Calculated properties

hybrid DFT (HSE06) predicts that Cu2TlIn5P4S4 (space group I-42m, no. 121) has a theoretical density of 5.070 g/cc, a ⟨d_NN⟩ of 2.467 Å, a lattice parameter a of 5.787 Å, a c-axis lattice parameter of 22.65 Å and a ⟨d_NN⟩ (Tl site, 4-fold coordination) of 2.576 Å.
DFT (r2SCAN) gives ScLi4Sn (space group F-43m) a theoretical density of 2.943 g/cc, a ⟨d_NN⟩ of 2.817 Å, a lattice parameter a of 7.559 Å and a ⟨d_NN⟩ (Li site, 6-fold coordination) of 2.673 Å.